Simulation summary

clean InN(101̄0) surface, reaction NH3(g) → NH2* + H* (dissociative adsorption; NH2 goes to the In atom and H to the N atom) at two bonded surface atoms (bare In and bare N), in-plane supercell area 1.61 nm² by RPBE//r²SCAN+rVV10 (remark: r2SCAN+rVV10 missed its lab check on barriers) => transition-state energy relative to the adsorbed state 0.73 eV, apparent activation energy (TS relative to the separated reactants) -0.16 eV, E_a,rev 1.51 eV
Si₀.₅Ge₀.₅(100) (2×1) reconstruction with one Cl on each atom of the dimers, etch step (*Ge)(*GeCl)(*Si)SiCl + HCl(g) → (*GeCl)(*Si)SiCl2 + *GeH (HCl breaking the Si-Ge back bond), 1.22 nm² slab cell by rev-vdW-DF2//r²SCAN+rVV10 (remark: r2SCAN+rVV10 missed its lab check on barriers; one random arrangement of the alloy) => ΔE‡ relative to the adsorbed state 1.51 eV, energy of the transition state relative to the isolated reactants 1.36 eV, reverse reaction barrier 1.09 eV, largest cumulative energy rise between any state and a later one on the reaction pathway 1.51 eV
clean tungsten (110) surface, reaction Mo(PhEt)2 → C16H19Mo* + H* (by C-H scission; Mo(PhEt)2 = bis(ethylbenzene)molybdenum) at a full inhibitor layer of (dimethylamino)trimethylsilane (bound by SiMe3(NMe2) → SiC5H14N* + ½ H2; 2.0 per nm²), in-plane cell area 1.48 nm² by r²SCAN+rVV10 (remark: not checked against measurements; an unconfirmed saddle; other bonds change too; the inhibitors move aside, over an unknown barrier) => ΔE‡ (from the adsorbed state) 1.18 eV
chlorine-terminated Ge(111) surface, reaction SiH4(g) + Cl* → SiH3* + HCl(g) (exchange with a surface group; the two bonds swap partners) at a surface Ge atom, in-plane supercell area 1.25 nm² by RPBE//r²SCAN+rVV10 (remark: not checked against measurements) => transition-state energy relative to the adsorbed state 3.11 eV, apparent activation energy (TS relative to the separated reactants) 3.17 eV, reverse barrier height with respect to the products in their adsorbed state 2.86 eV, overall reaction barrier, maximum energy rise from any state to a subsequent state, including product desorption 3.17 eV
H/Si(001)-(2×1), H-covered everywhere but the reaction site, reaction Ge2H6(g) → GeH3* + GeH3* (dissociative adsorption; GeH3 goes to the Ga atom and GeH3 to the Si atom) at the two atoms of one dimer (bare Si and bare Ga), in-plane supercell area 2.36 nm² by HSE06-D3(BJ)//r²SCAN+rVV10 (remark: r2SCAN+rVV10 missed its lab check on barriers) => transition-state energy relative to the adsorbed state 0.74 eV, apparent activation energy (TS relative to the separated reactants) 0.00 eV, E_a,rev 1.22 eV, max(E_j − E_i) over all states i and later states j of the reaction path 0.74 eV
a-SiO₂ with a surface OH coverage of 4.1 per nm², reaction C3H9OSi* + H* → C3H10OSi at a full inhibitor layer of hexamethyldisilazane (bound by SiMe3(NHSiMe3) + H* → SiC3H9* + SiC3H11N; 2.8 per nm²), in-plane cell area 1.45 nm² by rev-vdW-DF2//r²SCAN+rVV10 (remark: r2SCAN+rVV10 missed its lab check on layers' densities and losses; a lower path may exist; an unconfirmed saddle; one patch of a glass that a learned potential made; the slab has a lower form) => activation barrier 1.40 eV
bare Si(100), with buckled dimers (p(2×2)), reaction N2H4 → NHNH2* + H* (dissociative adsorption), A_cell = 1.18 nm² by rev-vdW-DF2//r²SCAN+rVV10 (remark: r2SCAN+rVV10 missed its lab check on barriers) => transition-state energy above the adsorbed reactants 0.74 eV, ΔE‡ relative to separated reactants -0.94 eV, E_a,rev 1.05 eV
TiN(111) surface with a full O monolayer at bulk-continuation N sites, one in three O present as O-H, reaction O-H* + RuCpEt(CO)2 → O-Ru(C5H5)(CO)2* + C2H6 (RuCpEt(CO)2 = dicarbonyl(cyclopentadienyl)(ethyl)ruthenium), in-plane cell area 0.93 nm² by rev-vdW-DF2//r²SCAN+rVV10 (remark: r2SCAN+rVV10 missed its lab check on barriers) => ΔE‡ (from the adsorbed state) 2.46 eV, apparent barrier (transition state vs. separated reactants) 1.65 eV
a-Ta₂O₅ with a surface OH coverage of 4.7 per nm², reaction C5H13O3Si* + H* → C5H14O3Si at a full inhibitor layer of trimethoxy(propyl)silane (bound by Si(nPr)(OMe)3 + H* → SiC5H13O2* + CH4O; 1.6 per nm²), in-plane cell area 1.27 nm² by r²SCAN+rVV10 (remark: this method missed its lab check on layers' densities and losses; a higher saddle may lie on the way; one patch of a glass that a learned potential made; other bonds change too; the slab has a lower form) => activation barrier 1.41 eV
amorphous Si3N4 with 4.3 NH2 and 4.3 NH per nm², carrying the product of N-H* + Mo(NtBu)2(NMe2)2 → N-Mo(NtBu)2(NMe2)* + HNMe2, reaction Mo(NtBu)2(NMe2)* + H2 → MoH(NtBu)2* + HNMe2, in-plane cell area 2.33 nm² by rev-vdW-DF2//r²SCAN+rVV10 (remark: not checked against measurements; its edge-sharing tetrahedra may be unusually reactive; one patch of a glass that a learned potential made; the adsorbed and transition states count from slightly different forms of the surface; the reference surface relaxed to a lower form; the slab has a lower form) => ΔE‡ (from the adsorbed state) 1.42 eV
hydroxylated α-Al2O3(0001), with 15.3 bridging OH per nm², reaction (O)2Al(OiPr)* + H2O → (O)2Al(OH)* + iPrOH (co-reactant's ligand exchange; following O-H* + AlMe2(OiPr) → O-AlMe(OiPr)* + CH4 and then O-H* + O-AlMe(OiPr)* → (O)2Al(OiPr)* + CH4; the grafted Al is bonded to one Al, two O and one OH of the surface), 1.37 nm² cell by ωB97M-V//r²SCAN+rVV10 (remark: r2SCAN+rVV10 missed its lab check on barriers) => transition-state energy relative to the adsorbed state 0.69 eV, apparent activation energy (TS relative to the separated reactants) -0.05 eV, reverse barrier height with respect to the products in their adsorbed state 0.51 eV, overall reaction barrier, maximum energy rise from any state to a subsequent state, including product desorption 0.93 eV
clean Al₀.₅Ga₀.₅As(110) surface, reaction PH3(g) → PH2* + H* (dissociative adsorption; PH2 goes to the Ga atom and H to the As atom) at two bonded surface atoms (bare Ga and bare As), in-plane supercell area 1.36 nm² by HSE06-D3(BJ)//r²SCAN+rVV10 (remark: r2SCAN+rVV10 missed its lab check on barriers; one random arrangement of the alloy) => transition-state energy relative to the adsorbed state 1.45 eV, apparent activation energy (TS relative to the separated reactants) 0.49 eV, E_a,rev 1.17 eV
hydroxylated β-Ga₂O₃(010) with 5.8 terminal and 5.8 bridging OH/nm², reaction O-GaMe2* + O → O-GaMe(CH2)* + OH (hydrogen abstraction by a radical; following O-H* + GaMe3 → O-GaMe2* + CH4; the grafted Ga is bonded to one O and one OH of the surface), in-plane supercell area 1.37 nm² by r²SCAN+rVV10 (remark: not checked against measurements; a spin crossing wasn't calculated) => transition-state energy relative to the adsorbed state 0.20 eV, apparent activation energy (TS relative to the separated reactants) -0.37 eV
OH-terminated amorphous InGaZnO₄ (6.9 OH/nm²), reaction O-SnMe(NMe2)2* + H2O → O-SnMe(NMe2)(OH)* + HNMe2 (co-reactant's ligand exchange; following O-H* + SnMe(NMe2)3 → O-SnMe(NMe2)2* + HNMe2; the grafted Sn is bonded to two O of the surface), in-plane supercell area 1.16 nm² by HSE06-D3(BJ)//r²SCAN+rVV10 (remark: r2SCAN+rVV10 missed its lab check on barriers; a higher saddle may lie on the way; one patch of a glass that a learned potential made) => transition-state energy relative to the adsorbed state 0.71 eV, apparent activation energy (TS relative to the separated reactants) -0.20 eV, reverse barrier height with respect to the products in their adsorbed state 0.55 eV, overall reaction barrier, maximum energy rise from any state to a subsequent state, including product desorption 0.71 eV
otherwise H-covered 4H-SiC(0001) with bilayer steps, reaction C2H5* → H* + C2H4(g) (β-hydride elimination; the group's β H atom goes to the C atom that bore the alkyl) at two neighbouring atoms of a step's edge (C-C2H5 and C-H), 2.62 nm² cell by RPBE//r²SCAN+rVV10 (remark: not checked against measurements; a lower path may exist) => activation energy 3.23 eV, reverse barrier height with respect to the products in their adsorbed state 3.34 eV
clean m-HfO₂(1̄11), ligand transfer O* + CF4 → O-CF3* + F*, which hands F to a top Hf atom (originally bonded to 6 O), 1.31 nm² slab cell by RPBE//r²SCAN+rVV10 (remark: not checked against measurements) => ΔE‡ relative to the adsorbed state 1.98 eV, energy of the transition state relative to the isolated reactants 2.26 eV, reverse reaction barrier 3.33 eV, largest cumulative energy rise between any state and a later one on the reaction pathway 2.26 eV
GaN(0001̄)-(2×2)-Ga_ad, clean surface, reaction GeH4(g) → GeH3* + H* (dissociative adsorption; GeH3 goes to the Ga adatom and H to the N rest atom) at an adatom and the nearest rest atom (bare Ga and bare N), in-plane supercell area 1.05 nm² by r²SCAN+rVV10 (remark: this method missed its lab check on barriers; no saddle was found; the barrier from the intact adsorbed state is unknown) => E_a from the start of the path 0.00 eV
clean cobalt (0001) surface, reaction Ru(tmm)(CO)3 → C7H5O3Ru* + H* (by C-H scission; Ru(tmm)(CO)3 = tricarbonyl(trimethylenemethane)ruthenium), in-plane cell area 0.84 nm² by r²SCAN+rVV10 (remark: this method missed its lab check on barriers; the adsorbed molecule has a nearly broken bond) => ΔE‡ (from the adsorbed state) 0.63 eV
hydroxylated MgO(111) with 13.1 bridging OH per nm², reaction OH* + aniline → NHPh* + H2O (surface group's replacement), in-plane supercell area 0.91 nm² by HSE06-D3(BJ)//r²SCAN+rVV10 (remark: not checked against measurements; a lower path may exist; the product isn't quite the equation's) => transition-state energy relative to the adsorbed state 2.73 eV, apparent activation energy (TS relative to the separated reactants) 2.01 eV, reverse barrier height with respect to the products in their adsorbed state 0.11 eV
non-crystalline SiBCN with 8 atom % H (represented by Si₂₈B₂₄N₅₄C₈H₁₀), reaction B-C + H2O → B-OH + H-C of one molecule with one B-C bond, at the bond giving the lowest saddle point located by r²SCAN+rVV10 (remark: barely checked against measurements; the glass is a bond-switching model; this glass's gap and easiest reactions may be those of defects; probably about 0.2 eV too low, to judge by coupled cluster on molecules; the molecule may have easier ways to react) => activation energy relative to the molecule's lowest-energy state next to the bond 0.99 eV
otherwise pristine Si(001)-2×1 surface except for one P atom located just underneath the site, reaction Cl* + H* → HCl(g) (recombinative desorption) at the two atoms of one dimer (Si-Cl and Si-H), in-plane supercell area 2.36 nm² by rev-vdW-DF2//r²SCAN+rVV10 (remark: r2SCAN+rVV10 missed its lab check on barriers; no saddle was found) => activation energy 2.66 eV
(100) crystal plane of beta-phase ZrF₄, as a surface, ligand transfer F* + AlCl(CH3)2 → CH3* + AlFCl(CH3), which hands CH3 to a top Zr atom (originally bonded to 6 F; already with 2 CH3 in place of as many F), 1.54 nm² slab cell by ωB97M-V//r²SCAN+rVV10 (remark: r2SCAN+rVV10 missed its lab check on barriers; a higher saddle may lie on the way; a lower path may exist; the barrier may be largely the molecule's release from another site; the saddle may be that of another motion; this method's largest rise lies between other states) => ΔE‡ relative to the adsorbed state 2.20 eV, energy of the transition state relative to the isolated reactants 0.58 eV, reverse reaction barrier with an intermediate as the initial state 1.10 eV
Cu₂O(100) with 5.6×10¹⁴ cm⁻² bridging OH (copper native oxide model), reaction C4H9S* → C4H8 + SH* at a full inhibitor layer of butanethiol (bound by BuSH + OH* → C4H9S* + H2O; 5.6 per nm²), in-plane cell area 1.43 nm² by optB88-vdW//r²SCAN+rVV10 (remark: r2SCAN+rVV10 missed its lab check on layers' densities and losses) => activation barrier 2.52 eV, E_rxn, adsorbed final state 0.89 eV, ΔE_r (gaseous product desorbed) 1.53 eV, ΔE_des (gaseous product) 0.64 eV
amorphous La2Si2O7, reaction La-O + H2O → La-OH + H-O of one molecule with one La-O bond, at one 2.16 Å bond picked for a low transition state, with the attacked La bonded to 6 O, and the leaving O to 3 La at angles of 127° and 138° to the bond by r²SCAN+rVV10 (remark: barely checked against measurements; a learned potential made the glass; other bonds change too; probably about 0.2 eV too low, to judge by coupled cluster on molecules; the search is unsure in glasses with a metal; the attacked bond doesn't fully break; a higher saddle may lie on the way) => activation energy relative to the molecule's lowest-energy state next to the bond 0.62 eV